With r2SCAN, we obtain for Li-doped Σ5 (310)[001] symmetric tilt grain boundary of bcc Mo (solute at the most compressed Mo site of the GB, 1 atom per 0.78 nm²) (remark: this method missed its lab check) an E_seg vs. substitutional solute in bulk Mo (E_seg < 0: segregation favored) of 0.06 eV. With r2SCAN, we obtain for Sb at the coincidence boundary between Mo (001) and TiN (001) (on the most loosely packed Mo site, 0.79 nm²/solute, 8:9 matched surface cells, rotated 45°, TiN strained by -0.7%/-0.7%) (remark: not checked against measurements; an idealized interface, with no sites tried inside the TiN) an E_seg vs. substitutional solute in bulk Mo (E_seg < 0: segregation favored) of 0.05 eV. Calculations on zinc at the coincidence-lattice interface of molybdenum (110) with the oxygen-terminated (0001) face of α-quartz SiO2 (1 solute per 1.19 nm², 17:6 surface unit cell match, twist angle 4.7°, SiO2 strain -0.9% and -4.3%) with r2SCAN (remark: not checked against measurements; an idealized interface, with no sites tried inside the SiO2; the partner has distorted) yield a segregation energy at the preferred site with respect to the substitutional position in bulk Mo (negative = exothermic) of -1.02 eV.